Calculated properties

Task: estimate the ωB97X-D3(BJ) result for a gas-phase ligand-exchange intermediate (reactants TiHI3 + BH3, products TiH2I2 + BH2I) (singlet, with both the old and the new bonds).
Answer: distance between the Ti and I atoms whose bond is broken in the reaction 2.72 Å, Mayer bond order of the reaction's scissile Ti–I bond 0.67, distance between the B and H atoms whose bond is broken in the reaction 1.25 Å, Mayer bond order of the reaction's scissile B–H bond 0.72, Ti–H distance (bond formed in the reaction) 1.96 Å and Mayer bond index of the Ti-H bond that the reaction creates 0.24

Task: estimate the ωB97X-D3(BJ) result for the gas-phase protolysis Ti(OH)I3 + H2O → Ti(OH)2I2 + HI (remark: a structure keeps a stray imaginary mode).
Answer: distance between the Ti and I atoms of the reacting bond in the first reactant 2.51 Å, MBO of the reacting Ti–I bond in reactant 1 1.23 and Hirshfeld atomic charge on titanium in reactant 1 0.32 e